Crystal	Case	Functional	Remark	Result
gaseous GeOBr	name: bromooxogermanium	ωB97M-V without VV10//ωB97X-D3(BJ)	not checked against measurements	isotropic static electronic polarizability 8.91 Å^3
Cl-passivated Si(001)-(2×1)	reaction SiH4(g) + Cl* → H* + SiH3Cl(g) (exchange with a surface group; the two bonds swap partners) at a surface Si atom, 2.36 nm² cell	rev-vdW-DF2//r²SCAN+rVV10	not checked against measurements; includes a rearrangement after desorption	E_a,overall incl. desorption (largest energy increase from any state to a later one) 1.49 eV
CH₂CHCHO_ads on ruthenium (0001)	-	RPBE//rev-vdW-DF2	the same calculation in rev-vdW-DF2 missed its lab check	E_ad (negative = bound) -1.05 eV; ΔE_f (vs. CH₄(g), H₂O(g), H₂(g)) 3.78 eV
dissociative electron capture by gaseous AsOBr to give AsO + Br⁻	-	PBE0-D3(BJ)//ωB97X-D3(BJ)	not checked against measurements	E_th (thermochemical, 0 K) -0.33 eV
breaking of the Si-O bond in a cluster model of SiO₂, Si(OSiH₃)F₂-OSiH₃, on reaction with HCl in the aqueous phase	3 further explicit waters, etchant at 1 mol/L, its parts already together, associative path	ωB97M-V/SMD//B3LYP-D4	this method missed its lab check	relative electronic energy of the pre-reactive complex (separated reactants set to zero) -36.8 kJ/mol; relative electronic energy of TS1 (Si–O bond forming, separated reactants = 0) -5.3 kJ/mol; ΔE_elec of the first intermediate (adduct) vs. separated reactants -16.5 kJ/mol; electronic energy of the second transition state relative to the separated reactants (Si-Cl forms and H transfer) 26.6 kJ/mol; E_elec rel. to isolated reactants (2nd intermediate, adduct) 3.0 kJ/mol; ΔE(TS3, Si–O cleavage) relative to isolated reactants 24.0 kJ/mol
hydroxylated α-Al2O3(0001), with 15.3 bridging OH per nm²	band of the Mo-F stretch of F bonded to Mo (one mode per cell) at the reacting site after the step O-MoF5* + H2O → O-MoF4(OH)* + HF (earlier: MoF6 binds at O-H and loses F as HF), 1.4 nm² cell	rev-vdW-DF2	such values missed their lab check in r2SCAN+rVV10; the product may have lower forms	harmonic vibrational frequency 667 1/cm
isolated neutral Al–Ni diatomic system	lowest electronic state found, relative to the separate atoms	scalar-relativistic CCSD(T)	not checked against measurements	interaction energy at a separation of 0.5 Å 719.8 eV; interaction energy at a separation of 0.6 Å 413.6 eV; interaction energy at a separation of 0.7 Å 249.2 eV; interaction energy at a separation of 0.8 Å 147.9 eV; interaction energy at a separation of 1 Å 51.73 eV; interaction energy at a separation of 1.1 Å 31.14 eV
Ru at the coincidence interface of Cu(001) with TiN(001)	substituting for Cu 1.3 Å from the interface plane, one solute atom per 0.83 nm², matched at 13:9 surface cells, rotated by 33.7°, TiN strained by 1.5% and 1.5%	r²SCAN	not checked against measurements; an idealized interface, with no sites tried inside the TiN	impurity segregation energy with respect to the substitutional position in bulk Cu (negative = attractive) -0.75 eV
monoclinic Ga₂O₃	Vac_O center, charge +1, spin 1/2, on the O site with 3 Ga at a mean 1.91 Å, about Cs symmetry, nucleus: Ga with 3 O at 1.84 to 1.87 Å, with the most spin	HSE	this charge is never the stable one	⁶⁹Ga quadrupole coupling constant 24.0 MHz; electric field gradient asymmetry parameter 0.38; site spin magnetisation (Voronoi-cell integration) 0.449 electrons; N_s↑ − N_s↓ in the atom's PAW sphere 0.111 electrons; integrated p spin density inside the atomic PAW sphere 0.115 electrons; atomic d spin population ρ_d (PAW sphere) 0.007 electrons
BPSG with an atomic ratio B:P:Si = 3:2:14 (modeled as Si₂₈B₆P₄O₇₅)	reaction P=O + HF → P(F)-OH of one molecule with one P=O bond, at one 1.45 Å bond picked as typical, with the attacked P bonded to O at 1.45, O at 1.54, O at 1.57 and O at 1.60 Å, and the double bond's O to 1 P, at the transition state	r²SCAN+rVV10	the glass is a bond-switching model; other bonds change too; the highest of 2 saddles	partial-Hessian imaginary frequency (remaining host atoms fixed) 123 1/cm; distance from the attacked P to the double bond's O 1.50 Å; P(attacked)–F(molecule) distance 2.60 Å; distance between the F of the molecule and the transferred H 1.19 Å; distance from the double bond's O to the transferred H 1.18 Å
wurtzite-type AlN with B substituting 8.33% of the cations in c-axis-oriented columns	stress-free, Al44B4N48 cell, single domain	r²SCAN+rVV10	-	clamped-ion piezoelectric stress constant e33 -0.43 C/m²; e33, ionic part 1.91 C/m²; C33 at fixed internal atomic coordinates 492 GPa
a-InGaZnO₄ cooled at a rate of 270 × 10¹² K/s	In atom (bonded to 5 O; 3.98 Å from the defect) at interstitial H (charge -1; as a hydroxyl; nearest metals Zn at 2.5 Å, In at 2.5 Å, In at 2.7 Å, Zn at 2.7 Å and Zn at 2.8 Å)	HSE06 on r²SCAN geometries	such values missed their lab check, which had only other elements; a learned potential made the glass; the structure isn't a minimum in HSE06; it may ionize in a larger cell; metals trap two of the electrons, and in HSE06 such forms are almost never as stable as charge +1; includes a lasting rearrangement of the glass	¹¹⁵In quadrupolar coupling constant C_Q -126 MHz